DFT results

[PET-OMat-S (machine-learned potential)] rhombohedral ordered Sn0.2Si0.8 in R3m: lowest zone-center optical phonon frequency (negative if imaginary) = 46.58 cm-1
[PBE+D3] Li2O in Pn-3m: lowest zone-center optical phonon frequency (negative if imaginary) = -132.9 cm-1
[GGA-PBEsol] CoAl3 in Pm-3m, +3% uniaxial strain along [111]: lowest zone-center optical phonon frequency (negative if imaginary) = 102.0 cm-1
[GGA-PBEsol] InGa2P3 in P3m1, +1.5% biaxial strain in the (0001) plane, other dimensions held: lowest zone-center optical phonon frequency (negative if imaginary) = 56.08 cm-1
[GGA-PBEsol] tetragonal TiMoN2 in P4/mmm: lowest zone-center optical phonon frequency (negative if imaginary) = -232.9 cm-1
[GGA-PBEsol] rutile NiF2 in P42/mnm: lowest zone-center optical phonon frequency (negative if imaginary) = 65.93 cm-1
[GGA-PBE] cubic BiTe in Fm-3m, (110) in-plane biaxial strain of +1%: lowest zone-center optical phonon frequency (negative if imaginary) = 84.57 cm-1
[r2SCAN+rVV10] PbCdI4 in P3m1, +3.6% biaxial strain in the (0001) plane: lowest zone-center optical phonon frequency (negative if imaginary) = 16.40 cm-1
[SevenNet-l3i5 (machine-learned potential)] KScTi2O6 in Pmm2: lowest zone-center optical phonon frequency (negative if imaginary) = -59.04 cm-1
[PET-OMat-S (machine-learned potential)] trigonal GaAlNP in P3m1, +3% [0001] uniaxial strain: lowest zone-center optical phonon frequency (negative if imaginary) = 134.1 cm-1
[SevenNet-l3i5 (machine-learned potential)] hexagonal ordered Pt2Si0.25Ge0.75 in P-6m2 (remark: doubtful: it relaxed to a cell whose proportions differ from the given one's by over 8%): lowest zone-center optical phonon frequency (negative if imaginary) = -49.21 cm-1
[MACE-MPA-0+D3(BJ) (machine-learned potential)] trigonal ordered MoSe1.5Te0.5 in P3m1: lowest zone-center optical phonon frequency (negative if imaginary) = 20.91 cm-1
[DFT-LDA] trigonal InScNAs in P3m1: lowest zone-center optical phonon frequency (negative if imaginary) = 83.62 cm-1
[GGA-PBE] trigonal ordered Sn0.2Si0.8C in P3m1, biaxially strained by +1.5% in the (11-20) plane, cell otherwise fixed: lowest zone-center optical phonon frequency (negative if imaginary) = 102.2 cm-1
[GGA-PBE] monoclinic Pb5CdTe6 in C2/m, +4.5% [010] uniaxial strain: lowest zone-center optical phonon frequency (negative if imaginary) = -31.04 cm-1
[GGA-PBEsol] B1 AgCl, (110) in-plane biaxial strain of -1.5%: lowest zone-center optical phonon frequency (negative if imaginary) = 103.8 cm-1, ⟨ε∞⟩ = 5.495, zero-frequency electronic refractive index (directional average) = 2.344 [measured: unstrained AgCl (NaCl type, Fm-3m): electronic permittivity = 4.01; unstrained AgCl (cubic, Fm-3m): refractive index = 2.0224 (at 1000 nm)]